Calculated properties

surface-hydroxylated α-Al2O3(0001) with bridge-bonded OH at an areal density of 15.3 nm⁻², band of the symmetric Ru-C stretch of CH bonded to two C and Ru (one mode per cell) at the reacting site after the step O-H* + RuCp2 → O-Ru(C5H5)* + CpH, 1.4 nm² cell by GGA-PBEsol (remark: such values missed their lab check in r2SCAN+rVV10; the product may have lower forms; less sure, as it couples to atoms that were held) → harmonic normal-mode frequency 431 1/cm
α-cristobalite SiO2(101) surface with 4.9 single silanol groups per nm², Cl atom (in ClHOSb; bonded to Sb) of the adsorbed product of the step O-SbCl2* + H2O → O-SbCl(OH)* + HCl (earlier: SbCl3 binds at O-H and loses Cl as HCl), coverage 0.61 per nm² by PBEsol ΔSCF on r2SCAN+rVV10 geometries (remark: its lab check passed, but had no case like this; the product may have lower forms; less sure, as electrons probably drifted into a level that the hole pulls down) → Cl 2p3/2 core-level binding energy (CLBE, from the surface's pre-adsorption vacuum level, aligned to one measured peak) 204.99 eV
H-covered AlN(000-1) surface, reaction GaCl(g) + H* → GaHCl* (insertion in a surface bond) at a surface N atom, H on three top atoms in four, 1.00 nm² cell by r2SCAN+rVV10 (remark: charges from the smooth valence density) → Bader charge on the reacting N atom in the transition state -2.20 e, Bader charge on the reacting H atom in the transition state -0.04 e, Bader charge on the reacting Ga atom in the transition state 1.04 e
monoclinic HfO2, pair made of niobium at the hafnium position and an oxygen interstitial, in its lowest form at each charge by r²SCAN (remark: not checked against measurements) → (1-/2-) CTL above the VBM 3.61 eV, dε(-1/-2)/dP, referenced to the VBM 25 meV/GPa, linear pressure coefficient of E_CBM − ε(-1/-2) -19 meV/GPa
otherwise bare β2(2×4)-reconstructed GaAs(001) surface, reaction AsH3(g) + Cl* → AsH2* + HCl(g) (exchange with a surface group; the molecule's H atom bonds to the surface group's Cl atom, and the rest of the molecule stays on the surface) at a surface Ga atom at the trench's edge, a neighbouring As bears H, 2.55 nm² cell by ωB97M-V//r2SCAN+rVV10 (remark: not checked against measurements) → adsorption energy prior to reaction, negative for binding -0.75 eV, energy change on going from the separated reactants to the separated products 0.45 eV, energy of the adsorbed products relative to the separated reactants, before desorption 0.07 eV, product desorption energy 0.39 eV
reaction NiCp(NO)* → Ni(cyclo[CCHCHCHCH])(NO)* + H* on Al/Ni-terminated NiAl(110) precovered with 22.4 Ni per nm², 0.94 nm² cell by rev-vdW-DF2 (remark: the surface itself rearranges; the layer rearranges into a higher form than its reference, and a lower one may exist) → dTS(C-H), breaking bond 1.89 Å, absolute value of the transition-state imaginary frequency, frozen slab 492 1/cm, total net Bader charge of the adsorbed species in the TS geometry -0.59 e, ΔZPE‡ (forward) -0.14 eV
gaseous AsS, name: arsenic monosulfide by binary-encounter-Bethe (BEB) theory on Hartree-Fock orbitals with an ωB97M-V threshold (remark: this method missed its lab check) → total electron ionization (EI) cross-section maximum 7.92 Å²
single W adatom on Mo(110) with Pb in a quarter of its top layer by r2SCAN+rVV10 (remark: this method missed its lab check on metal adatoms; the adatom is metastable, as it's lower once it enters or rearranges the surface; the added element's arrangement is assumed) → ΔE_ads from the free atom (negative = exothermic) -5.543 eV
an adlayer of cod on Ir(100), 1.86 nm² cell, cod: 1,5-cyclooctadiene by rev-vdW-DF2 (remark: not checked against measurements; at best metastable in rev-vdW-DF2) → average E_ads at 2.1 adsorbates/nm², negative for exothermic adsorption -2.44 eV
the reaction SiH2I2* → SiHI2* + H* on Si-terminated IrSi(011) (axes b < a < c) precovered with 19.1 Ir per nm², 1.57 nm² cell by harmonic transition-state theory on optB88-vdW//rev-vdW-DF2 (remark: the same calculation in rev-vdW-DF2 missed its lab check on clean surfaces' barriers; it may split as it lands; the saddle has no imaginary mode on a rigid slab; the surface itself rearranges) → log10(k1/s⁻¹), forward step, T = 200 °C 10.1, log10(k1/s⁻¹), forward step, T = 300 °C 10.5, log10(k1/s⁻¹), forward step, T = 400 °C 10.8
vapor-phase conversion of PtF6 to Pt((CH3)3CNH)F5 by protonolysis with (CH3)3CNH2 (byproduct HF) by ωB97X-D3(BJ) → length of the newly formed H–F bond in the second product 0.93 Å, Mayer bond order of the new H-F bond in the second product 0.97
HfZrO4 [Pc], Sc on Hf's site next to interstitial H, polar orthorhombic phase, Hf and Zr in alternate (001) planes, charge +1, spin 1/2, about C1 symmetry, nucleus: Hf with 7 O at 2.02 to 2.26 Å, 2.26 Å from the atom with the most spin by r2SCAN on HSE06 geometries → net spin within the atom's Voronoi cell -0.012 electrons
bilayer of MoSiGeN4 (N-Si-N-Mo-N-Ge-N from the bottom) on WSi2N4 in AbBcBbA AbBcBbA stacking, sites lettered from the bottom, anions in capitals, strained to a common lattice by HSE06-D3(BJ) on r2SCAN+rVV10 geometries (remark: not checked against measurements) → potential step ΔV (upper minus lower vacuum) -583.5 mV
Cl_O defect in a-In-Zn-O (In/Zn = 1/1), mean over sites by DD-PBE0 (remark: a learned potential made the glass; not checked against measurements; a lower hop is often missed; one hop doesn't show how mobile it is) → lowest Em for one Cl hop, q = +1 2.10 eV
parallel bilayer of CdI2-type ZnBr2 on ZrSe2 midway between AbC AbC and AbC BcA stacking, sites lettered from the bottom, anions in capitals, strained to a common lattice by LDA (remark: not checked against measurements; rough, as the gap is nearly or fully closed) → bilayer energy minus that of the AbC AbC stacking sequence 21.54 meV per unit cell, vertical distance between the nearest atomic planes of adjacent layers 3.140 Å, potential step ΔV (upper minus lower vacuum) 137.2 mV
bond-breaking step SiCl2CH3* → CH3* + SiCl2* on C54-TiSi2(131) (a < b < c) terminated in Si/Ti by r2SCAN+rVV10//rev-vdW-DF2 (remark: not checked against measurements) → reaction energy relative to isolated adsorbed species, without coadsorbate interactions -0.21 eV
surface reaction SiH2Cl2* → SiH2Cl* + Cl* on NiSi (111), Ni/Si-terminated, carrying 1.9 Cp per nm² beforehand, 1.54 nm² cell by RPBE//rev-vdW-DF2 (remark: an adsorbed state may be short-lived; getting through the layer probably has a higher barrier; only an estimate, as no saddle converged; the reactant is unbound in this method, so this means little) → activation barrier relative to the adsorbed reactant 0.23 eV
wurtzite GaN [P63mc], Li on Ga's site next to O on N's site, charge +1, spin 1, about C1 symmetry, nucleus: N with 3 Ga at 1.90 to 1.92 Å and 1 Li at 1.94 Å, 3.35 Å from the atom with the most spin by r2SCAN on HSE06 geometries (remark: in a test radical the isotropic part was over 25% off the all-electron value) → ¹⁴N isotropic hyperfine coupling constant 5.66 MHz, axial part b of the ¹⁴N hyperfine interaction (A∥ = a_iso + 2b) 3.05 MHz
monoclinic ZrO2 [P21/c], pair made of carbon at the oxygen position and chlorine at the oxygen position, in its lowest form at each charge by HSE (remark: its two charges lie on unlike sites or axes; not checked against measurements) → (3+/1-) CTL above the VBM 2.89 eV, dε(+3/-1)/dP, referenced to the VBM 14 meV/GPa, linear pressure coefficient of E_CBM − ε(+3/-1) -17 meV/GPa
Ti [P63/mmc], Zn migration by the interstitial mechanism by r²SCAN → m_Zn, lowest-energy state 0 μ_B, ground-state relaxation volume 15.1 Å³, shortest Zn-Ti distance in the lowest-energy state 2.35 Å
GaSb, cobalt at the gallium position, charge -1, 3 unpaired electrons by r²SCAN → Co displacement from the ideal lattice site 0.02 Å
elementary step Zr(C2H4)F3* → ZrF3* + C2H4* on the Al-terminated D0₂₃-ZrAl3(110) slab by rev-vdW-DF2 (remark: this method missed its lab check; the saddle has no imaginary mode on a rigid slab) → activation barrier relative to the adsorbed reactant 1.16 eV
NbN [Fm-3m], under a constant hydrostatic tension of 2 GPa, in tension along [111], other stresses relaxed, stress and strain counted from the hydrostatic state by GGA-PBEsol (remark: not checked against measurements; in r2SCAN the structure is unstable, or nearly so, even before it's strained; another distortion may set in much earlier; earlier instabilities weren't tested) → tensile σ_ideal (first true-stress peak) 99.7 GPa, engineering tensile strain at peak stress 52.5 %
ZnO, iridium at the zinc position, in its lowest form at each charge by DD-r2SCAN (remark: not checked against measurements) → relaxation volume ΔV_rel of the +2 charge state, Fermi energy at the valence band edge 10.9 Å³, relaxation volume of the defect with charge +2, electron chemical potential at the CBM 15.9 Å³, dΔE_f/dε for (001) in-plane biaxial strain (positive in tension), q = +2, εF = 0 at the VBM -196 meV/%, minimum ∂E_form/∂ε over orientations, uniaxial tension along [100] with lateral relaxation, charge state +2, Fermi level at Ev -75 meV/%, maximum strain derivative of the defect formation energy over orientations, uniaxial tension along [100], charge state +2, Fermi level at the VBM -11 meV/%